Task: estimate the GGA-PBEsol result for a substitutional Mn dopant in fcc iridium [No. 225] (remark: it may have changed its form; this method missed its lab check).
Answer: E_f(ε) − E_f(0) for biaxial strain ε = -2% in the (111) plane -212 meV and E_f(ε) − E_f(0) for biaxial strain ε = +2% in the (111) plane 125 meV